Simulation summary

Compound, Case, Theory, Remark, Result
Zr2Al2O7 (amorphous), "one Kr atom, saddle point at a single cell's diffusion bottleneck, whose center is 1.01 Å from the closest atom of the guest-free glass, closest contact d(Kr–O) = 2.64 Å", r2SCAN+rVV10, a learned potential made the glass; bonds of the glass change; the gas only turns or shifts at the saddle; the barrier is only a lower bound for its path; a lower path may be missing, "harmonic vibrational frequency of the guest's highest mode with the glass atoms frozen 190 cm-1; guest harm. vib. freq. (2nd highest, glass fixed) 180 cm-1"
ZrSiO4 (amorphous), "one H2 molecule, at one cell's bottleneck, in a ring of 3 Zr, 3 Si and 6 O atoms, centred 1.27 Å from the nearest atom of the undisturbed glass, closest contact H to O 1.94 Å, at the transition state", r2SCAN+rVV10, a learned potential made the glass; bonds of the glass change, "harmonic vibrational frequency of the guest's highest mode with the glass atoms frozen 4290 cm-1; guest harm. vib. freq. (2nd highest, glass fixed) 830 cm-1; 3rd highest harmonic frequency of the guest (host atoms fixed) 620 cm-1; 4th highest harmonic eigenfrequency of the guest with the glass immobilised 510 cm-1; 5th highest harmonic eigenfrequency of the guest with the glass immobilised 340 cm-1"
GeS2 (amorphous), "one HF molecule, saddle point at a single cell's diffusion bottleneck, whose center is 2.37 Å from the closest atom of the guest-free glass, closest contact d(H–S) = 2.02 Å", r2SCAN+rVV10, a learned potential made the glass, "harmonic vibrational frequency of the guest's highest mode with the glass atoms frozen 3420 cm-1; guest harm. vib. freq. (2nd highest, glass fixed) 600 cm-1; 3rd highest harmonic frequency of the guest (host atoms fixed) 530 cm-1; 4th highest harmonic eigenfrequency of the guest with the glass immobilised 220 cm-1; 5th highest harmonic eigenfrequency of the guest with the glass immobilised 110 cm-1"
Nb2O5 (amorphous), "one triplet O2 molecule, at one cell's bottleneck, in a ring of 6 Nb and 6 O atoms, centred 2.33 Å from the nearest atom of the undisturbed glass, closest contact O to O 2.57 Å, at the transition state", r2SCAN+rVV10, a learned potential made the glass; bonds of the glass change; the search can miss sites where the gas takes an electron or reacts, "harmonic vibrational frequency of the guest's highest mode with the glass atoms frozen 1590 cm-1; guest harm. vib. freq. (2nd highest, glass fixed) 230 cm-1; 3rd highest harmonic frequency of the guest (host atoms fixed) 200 cm-1; 4th highest harmonic eigenfrequency of the guest with the glass immobilised 190 cm-1; 5th highest harmonic eigenfrequency of the guest with the glass immobilised 120 cm-1"
As2Se3 (amorphous), "one CH4 molecule, saddle point at a single cell's diffusion bottleneck, whose center is 2.14 Å from the closest atom of the guest-free glass, closest contact d(H–As) = 2.55 Å", r2SCAN+rVV10, "a learned potential made the glass; one of the path's saddles is unconfirmed, so the barrier may be too low; a lower path may be missing", "harmonic vibrational frequency of the guest's highest mode with the glass atoms frozen 3150 cm-1; guest harm. vib. freq. (2nd highest, glass fixed) 3140 cm-1; 3rd highest harmonic frequency of the guest (host atoms fixed) 3110 cm-1; 4th highest harmonic eigenfrequency of the guest with the glass immobilised 2990 cm-1; 5th highest harmonic eigenfrequency of the guest with the glass immobilised 1520 cm-1; 6th highest harmonic eigenfrequency of the guest with the glass immobilised 1510 cm-1"
CaMgSi2O6 (amorphous), "one He atom, at one cell's bottleneck, in a ring of 2 Mg, 3 Si and 5 O atoms, centred 1.86 Å from the nearest atom of the undisturbed glass, closest contact He to O 2.12 Å, at the transition state", r2SCAN+rVV10, a learned potential made the glass, "harmonic vibrational frequency of the guest's highest mode with the glass atoms frozen 740 cm-1; guest harm. vib. freq. (2nd highest, glass fixed) 410 cm-1"
amorphous GeSe2, "one Ne atom, at one cell's bottleneck, in a ring of 10 Ge and 10 Se atoms, centred 2.5 Å from the nearest atom of the undisturbed glass, closest contact Ne to Se 2.78 Å, at the transition state", r2SCAN+rVV10, a learned potential made the glass, "harmonic vibrational frequency of the guest's highest mode with the glass atoms frozen 190 cm-1; guest harm. vib. freq. (2nd highest, glass fixed) 100 cm-1"
InGaZnO4 (amorphous), "one N2 molecule, energetically preferred site in one glass model, centered 2.47 Å from the nearest atom of the unperturbed network, closest approach N–Zn at 2.47 Å, guest at rest", r2SCAN+rVV10, a learned potential made the glass, "harmonic vibrational frequency of the guest's highest mode with the glass atoms frozen 2430 cm-1; guest harm. vib. freq. (2nd highest, glass fixed) 280 cm-1; 3rd highest harmonic frequency of the guest (host atoms fixed) 230 cm-1; 4th highest harmonic eigenfrequency of the guest with the glass immobilised 190 cm-1; 5th highest harmonic eigenfrequency of the guest with the glass immobilised 160 cm-1; 6th highest harmonic eigenfrequency of the guest with the glass immobilised 130 cm-1"